Computed values

[r2SCAN+rVV10] freestanding rutile-type TiO2 (P42/mnm) nanosheet with (101) faces and a thickness of 6 cation layers, 2×1 cell, with 2 × (O replaced by 2 F) on each face per 50 Å² cell (remark: not checked against measurements): surface stress f along the 9.17 Å cell axis (f > 0 for tension) = -0.32 N/m, surface stress perpendicular to the 9.17 Å cell edge (tensile positive) = 0.28 N/m, magnitude of the surface stress f_xy (x along the 9.17 Å cell edge) = 0.01 N/m